the reaction SiBrCl* → SiBr* + Cl* on Si-terminated hexagonal MoSi2(10-11) | RPBE//rev-vdW-DF2 | activation barrier from the adsorbed reactant 0.27 eV
reaction Ti(NH2)CpCl2* → Ti(NH2)CpCl* + Cl* on N/Ti-terminated TiN(100) | rev-vdW-DF2 (remark: this method missed its lab check) | activation barrier from the adsorbed reactant 0.15 eV
*BN(CH3)2 → *N(CH3)2 + *B over W(110) | rev-vdW-DF2 (remark: this method missed its lab check) | activation barrier from the adsorbed reactant 1.31 eV
HCOOH(ads) → HCO(ads) + OH(ads) on Ru(10-11) | RPBE//rev-vdW-DF2 | activation barrier from the adsorbed reactant 0.12 eV | energy of the transition state relative to the gas-phase reactant 0.11 eV
reaction Al(hfac)(CH3)* → Al(CH3)* + hfac* on Rh(111), hfac: hexafluoroacetylacetonate | optB88-vdW//rev-vdW-DF2 (remark: the same calculation in rev-vdW-DF2 missed its lab check) | activation barrier from the adsorbed reactant 1.29 eV
Al–I bond scission in Al(Me-amd)I2* yielding Al(Me-amd)I* + I* on the Al/Co termination of CoAl(110), Me-amd: N,N'-dimethylacetamidinate | rev-vdW-DF2 (remark: this method missed its lab check; an adsorbate has partly split) | activation barrier from the adsorbed reactant 0.15 eV
the reaction Ti(CH3CH(CH3)O)* → Ti(CH3C(CH3)O)* + H* on Al-terminated Al3Ti(110) | rev-vdW-DF2 (remark: this method missed its lab check; the barrier may be too low, as DFT didn't follow the whole path) | activation barrier from the adsorbed reactant 0.82 eV
the reaction CH3* → CH2* + H* on Al/Ni-terminated NiAl(110) precovered with 5.3 CH3 per nm², 0.94 nm² cell | rev-vdW-DF2 (remark: this method missed its lab check on clean surfaces' barriers) | activation barrier from the adsorbed reactant 0.88 eV | reverse activation barrier from the separately adsorbed products 0.61 eV | energy of the transition state less that on the clean surface, both relative to the gas -0.07 eV
dissociation of adsorbed CHNH into adsorbed CNH and H on Mo/N-terminated β-Mo2N(001) | RPBE//rev-vdW-DF2 | activation barrier from the adsorbed reactant 0.62 eV
surface reaction COOH_ads → CO2_ads + H_ads on NiSi(111), Ni/Si termination | r²SCAN+rVV10//rev-vdW-DF2 (remark: the same calculation in rev-vdW-DF2 missed its lab check) | activation barrier from the adsorbed reactant 0.77 eV
HCN* → CN* + H* on the Al-terminated Al3Ta(110) surface | optB88-vdW//rev-vdW-DF2 (remark: the same calculation in rev-vdW-DF2 missed its lab check) | activation barrier from the adsorbed reactant 1.13 eV | energy of the transition state relative to the gas-phase reactant -0.19 eV
breakup of the adsorbed iridium complex Ir(cyclo[CCHCHCHCH])(C2H4)2 into surface-bound Ir(C2H4)2 and cyclo[CCHCHCHCH] fragments on IrAl(110) terminated by aluminum and iridium | RPBE//rev-vdW-DF2 | activation barrier from the adsorbed reactant 0.53 eV
Ir(111): cyclo[CCH2CH2CHCCH2CH2CH]* → cyclo[CCH2CH2CHCCHCH2CH]* + H* | r²SCAN+rVV10//rev-vdW-DF2 (remark: the same calculation in rev-vdW-DF2 missed its lab check) | activation barrier from the adsorbed reactant 0.30 eV
the reaction cyclo[CH2CH2CH2CH2CH2]* → cyclo[CH2CH2CH2CH2CH]* + H* on Cu(111) | r²SCAN+rVV10//rev-vdW-DF2 (remark: the same calculation in rev-vdW-DF2 missed its lab check) | activation barrier from the adsorbed reactant 1.36 eV | energy of the transition state relative to the gas-phase reactant 0.79 eV
CH3N(a) → CH3(a) + N(a) step on the C49-TiSi2(021) slab terminated by Si (bulk cell with a < c < b) | r²SCAN+rVV10//rev-vdW-DF2 (remark: the same calculation in rev-vdW-DF2 missed its lab check) | activation barrier from the adsorbed reactant 1.89 eV
the reaction (CH3)3CNH2* → (CH3)3CNH* + H* on Mo(110) | rev-vdW-DF2 (remark: this method missed its lab check) | activation barrier from the adsorbed reactant 0.67 eV | energy of the transition state relative to the gas-phase reactant -0.67 eV
elementary step SiF3N(CH3)2* + * → SiF2N(CH3)2* + F* on tetragonal WSi2(112) with Si termination | r²SCAN+rVV10//rev-vdW-DF2 (remark: the same calculation in rev-vdW-DF2 missed its lab check; the saddle has no imaginary mode on a rigid slab) | activation barrier from the adsorbed reactant 0.56 eV | energy of the transition state relative to the gas-phase reactant -0.45 eV
*CH3 → *CH2 + *H over Ni(111) | optB88-vdW//rev-vdW-DF2 (remark: the same calculation in rev-vdW-DF2 missed its lab check) | activation barrier from the adsorbed reactant 0.69 eV
CHCHCHCCH* → CHCCHCHC* + H* on the Si-terminated NbSi2(10-12) surface | optB88-vdW//rev-vdW-DF2 (remark: the same calculation in rev-vdW-DF2 missed its lab check) | activation barrier from the adsorbed reactant 0.98 eV
decomposition of a surface-bound C6 chain to 2 CCC adsorbates on silicon-terminated TaSi2(10-12), chain-C6: a chain of bare carbon atoms | r²SCAN+rVV10//rev-vdW-DF2 (remark: the same calculation in rev-vdW-DF2 missed its lab check; the surface itself rearranges; a much lower path may exist) | activation barrier from the adsorbed reactant 1.60 eV
AlH(CH3)2F* → AlH(CH3)2* + F* on the Al-terminated RuAl(100) surface | RPBE//rev-vdW-DF2 | activation barrier from the adsorbed reactant 0.41 eV
the reaction SiHI3* → SiI3* + H* on Si-terminated NiSi2(111) | rev-vdW-DF2 (remark: this method missed its lab check) | activation barrier from the adsorbed reactant 0.47 eV | energy of the transition state relative to the gas-phase reactant -0.22 eV
CH2CNCH2(a) → CH2NC(a) + CH2(a) at the Si-terminated CoSi2(111) surface | rev-vdW-DF2 (remark: this method missed its lab check) | activation barrier from the adsorbed reactant 0.67 eV
the reaction SiH2N(CH3)2* → SiHN(CH3)2* + H* on Si-terminated TiSi(210) (axes b < c < a) | RPBE//rev-vdW-DF2 | activation barrier from the adsorbed reactant 0.31 eV
AlH2(CH2CHCH2)* → AlH2* + CH2CHCH2* on Al/Rh-terminated RhAl(110) | rev-vdW-DF2 (remark: this method missed its lab check) | activation barrier from the adsorbed reactant 0.33 eV | energy of the transition state relative to the gas-phase reactant -2.90 eV
formation of F* and H* from HF* on the Si-terminated IrSi(011) slab (bulk lattice parameters b < a < c) | optB88-vdW//rev-vdW-DF2 (remark: the same calculation in rev-vdW-DF2 missed its lab check) | activation barrier from the adsorbed reactant 0.22 eV | energy of the transition state relative to the gas-phase reactant -0.11 eV
reaction Al(C2H5)(MeCp)* → Al(C2H5)* + (MeCp)* on Al/Sc-terminated Al3Sc(111) | rev-vdW-DF2 (remark: this method missed its lab check) | activation barrier from the adsorbed reactant 0.09 eV
reaction cyclo[CCCHCHCH]* → CCHCHCHC* on Al-terminated γ-TiAl(110) | rev-vdW-DF2 (remark: this method missed its lab check) | activation barrier from the adsorbed reactant 0.24 eV
*CH3NH → *CH3N + *H over Co(0001) | r²SCAN+rVV10//rev-vdW-DF2 (remark: the same calculation in rev-vdW-DF2 missed its lab check) | activation barrier from the adsorbed reactant 0.62 eV